{"formula": "tungsten", "sg": "#223", "case": "Cr diffusion via vacancies, substitutional on the W site, paired with V_W", "xc": "DFT-r2SCAN", "chromium Bader net charge in the minimum-energy state [e]": 0.27, "Cr magnetic moment in the lowest-energy configuration [μ_B]": 0, "ΔV_rel (ground state) [Å3]": -10.8, "minimum Cr-W distance in the ground state [Å]": 2.75}
{"formula": "pristine TiN(100)", "case": "C atom (bonded to 2 H, O and C; one of 4 alike) of intact adsorbed Si(OEt)4, at a coverage of 0.86/nm²", "xc": "r²SCAN ΔSCF on r²SCAN+rVV10 geometries", "remark": "its lab check passed, but had no case like this; the hole is probably overscreened in this small cell", "E_B(C 1s) (E_F = 0, calibrated to one experimental line) [eV]": 287.56}